Calculated properties

Within r2SCAN, Al in an interstitial position in Y4ZnSi3 (Pmm2) is found to have a change of the cell's net moment with one Al atom added of -0.29 μB.

Within r2SCAN, a native Al interstitial in α-Al2O3 is found to have a change of the cell's net moment with one Al atom added of 0.00 μB.

Interstitial Al in Pt5Ge (C2/m) was studied in r2SCAN, where its change of the cell's net moment with one Al atom added equals 0.00 μB.

Interstitial Al in Ni3B (Pnma) was studied in r2SCAN, where its change of the cell's net moment with one Al atom added equals 0.00 μB.